At the r2SCAN+rVV10 level, Sn4SF6 in Cmc21 shows a mean net atomic charge of Sn from Bader analysis of 1.46 e, a mean net atomic charge of S from Bader analysis of -1.03 e and a mean net atomic charge of F from Bader analysis of -0.80 e.
According to DFT-HSE06, Co₂PaOsO₈ in Cmmm, orthorhombic has a calculated minimum direct band gap of 1.35 eV.
At the r2SCAN+rVV10 level, Tl2PuSe3 in C2/m shows a distance between the nearest plutonium and selenium atoms of 2.81 Å and a distance between the nearest thallium and selenium atoms of 3.12 Å.
According to r2SCAN+rVV10 shifted to the HSE06 gap, CsBi₂Cl₇ in Cmmm, orthorhombic has a photon energy at which the direct absorption coefficient reaches 1 μm⁻¹ of 2.90 eV, a calculated absorption onset energy minus bandgap of 0.30 eV, a photon energy at which the direct absorption coefficient reaches 10 μm⁻¹ of 3.00 eV, a direct-transition absorption coefficient α(589 nm) of 0.00 per μm and an ideal solar cell efficiency η (thickness L = 0.5 μm, direct absorption) of 5.1 %.
At the r2SCAN+rVV10 shifted to the HSE06 gap level, NaAc₂US₆ in R3, rhombohedral shows a static index of refraction (electronic only) of 2.28, a high-frequency relative permittivity of 5.22, an index of refraction n for 589 nm light of 2.39, a birefringence in the long-wavelength limit of 0.039, a Δn at 589 nm of 0.041 and an Abbe number V_d of 16.
At the DFT-r2SCAN level, V12Al3Sb in Pmmm shows an average Bader volume per V atom of 13.2 Å^3, an average Bader volume per Al atom of 14.7 Å^3 and an average Bader volume per Sb atom of 22.8 Å^3.
At the r2SCAN+rVV10 level, C₁₃H₁₁Cl₂CuN₃OS in P1̄, triclinic shows an energy above the convex hull of 259 meV per atom, an energy of cohesion of 4.93 eV per atom and a ρ of 1.84 g cm⁻³.
At the DFT-r2SCAN level, CuAu₅Bi in P4/mmm, tetragonal shows a Drude plasma frequency of 6.59 eV, an rms band velocity at the Fermi level of 9.35 ×10⁵ m/s, a ρλ of 11.5 ×10⁻¹⁶ Ω m², a minimum plasma frequency of 6.20 eV, a largest principal value of ω_p of 7.31 eV and a figure of merit ρλ along the optimal transport axis of 9.50 ×10⁻¹⁶ Ω m².